Calculated properties

FeRuPtGa in F-43m by DFT-r2SCAN → DOS at the Fermi level (SOC included) 0.38 per eV per atom
Ni4 Pd5 Pt2 in C2/m, monoclinic by DFT-r2SCAN → DOS at the Fermi level (SOC included) 0.82 per eV per atom
Fe1 W2 in I4/mcm, tetragonal by DFT-r2SCAN → DOS at the Fermi level (SOC included) 0.66 per eV per atom, spin-orbit-corrected cohesive energy E_coh 6.34 eV/atom
Al2 C2 Th3 in I4/mmm, tetragonal by DFT-r2SCAN → DOS at the Fermi level (SOC included) 0.34 per eV per atom
HfGe2 in P6222 by DFT-r2SCAN → DOS at the Fermi level (SOC included) 0.34 per eV per atom
Ag1 Au1 In2 in Amm2, orthorhombic by DFT-r2SCAN → DOS at the Fermi level (SOC included) 0.30 per eV per atom
La2 Mg4 Pt1 Ru1 in Amm2, orthorhombic by DFT-r2SCAN → DOS at the Fermi level (SOC included) 0.65 per eV per atom, spin-orbit-corrected cohesive energy E_coh 3.68 eV/atom
Mn3 Ta2 V1 in P6_3/mmc, hexagonal by DFT-r2SCAN → DOS at the Fermi level (SOC included) 0.87 per eV per atom, spin-orbit-corrected cohesive energy E_coh 5.04 eV/atom
La2Au3Al4Sb in P-4m2 by DFT-r2SCAN → DOS at the Fermi level (SOC included) 0.36 per eV per atom
Ti5Nb5Sn6 in Amm2 by DFT-r2SCAN → DOS at the Fermi level (SOC included) 0.59 per eV per atom
Hf2 In3 Zn3 in Pmmm, orthorhombic by DFT-r2SCAN → DOS at the Fermi level (SOC included) 0.27 per eV per atom
Ga1 Te5 Y5 in C2/m, monoclinic by r2SCAN+rVV10 → DOS at the Fermi level (SOC included) 0.11 per eV per atom
Al5 La1 Pt2 in Immm, orthorhombic by DFT-r2SCAN → DOS at the Fermi level (SOC included) 0.27 per eV per atom, spin-orbit-corrected cohesive energy E_coh 4.98 eV/atom
Ag1 Au2 in Immm, orthorhombic by DFT-r2SCAN → DOS at the Fermi level (SOC included) 0.26 per eV per atom
In1 Rh4 Sn6 in I-42m, tetragonal by DFT-r2SCAN → DOS at the Fermi level (SOC included) 0.37 per eV per atom
SnGeSe3 in P-31m by r2SCAN+rVV10 → DOS at the Fermi level (SOC included) 0.44 per eV per atom